Computed values

compound & case & theory & remark & segregation energy from the same sort of site in bulk NiAl (negative if bound) at the most stable site [eV] \\
\hline
Σ3 (111)[1-10] symmetric tilt grain boundary of CsCl-structured NiAl with substitutional Zn on Ni sites & 1.76 solute atoms/nm² & DFT (r2SCAN) & not checked against measurements & -0.52 \\